r2SCAN+rVV10 + harmonic transition-state theory on rescaled r2SCAN geometries and vibrations run on niobium disilicide [P6_222], boron diffusing interstitially, highest-D direction, (001) in-plane, exposed to B2H6 and H2 each at 1 bar, Henrian behavior and no compound precipitation assumed (remark: not checked against measurements) finished: log10 of the permeability in atoms/(m s) (100 °C) = -13.0
RPBE + harmonic transition-state theory run on cobalt metal [Fm-3m], phosphorus diffusing interstitially, FM, p_PH3 = p_H2 = 1 bar, dilute approx., compound phases excluded (remark: not checked against measurements) finished: log10 of the permeability in atoms/(m s) (100 °C) = -8.7, log10 of the permeability in atoms/(m s) (400 °C) = 5.8, log10 of the permeability in atoms/(m s) (800 °C) = 12.7
RPBE + harmonic transition-state theory on rescaled r2SCAN geometries and vibrations run on tungsten monocarbide [P-6m2], nitrogen diffusing interstitially, ground state N_C with the C atom pushed out, fast axis, weakly anisotropic, p(N2) = 1 bar, infinite dilution, compound formation suppressed (remark: not checked against measurements; a lower path may have been missed) finished: log10 of the permeability in atoms/(m s) (100 °C) = -70.5, log10 of the permeability in atoms/(m s) (400 °C) = -30.8, log10 of the permeability in atoms/(m s) (800 °C) = -12.3